Computed values

Formula; Case; Method; Average of the W–O(alcohol) bond lengths [angstrom]; Average W–O bond distance for coordinated carboxy groups [angstrom]; Average W=O bond length [angstrom]; d_avg(W–OH) [angstrom]; Number of solute–H···OH₂ hydrogen bonds to the outer waters; nHB accepted from outer-shell waters
[WO2(C2H2O3)(OH)2]2− in water; "octahedral, singlet, ligand bound by 1 alcohol O and 1 carboxyl O; ligand, in any protonation state: glycolate"; B3LYP-D4/C-PCM with 12 explicit outer waters; 2.099; 2.271; 1.758; 1.978; 2; 8